{"compound": "InGaZnO4 in the amorphous phase", "system": "H atom (of a hydroxyl; nearest O at 1.001 and 1.67 Å; its O has In at 2.09 Å (which has 5 O), Zn at 2.09 Å (4 O), In at 2.27 Å (6 O)) at interstitial H (charge +1; as a hydroxyl; nearest metals In at 2.4 Å, In at 2.7 Å, Zn at 2.8 Å, Ga at 2.8 Å and In at 2.9 Å)", "method": "r²SCAN", "remark": "such values missed their lab check, which had only other elements; a learned potential made the glass", "quadrupole coupling C_Q of ²H [MHz]": 0.193, "field-gradient asymmetry η": 0.07}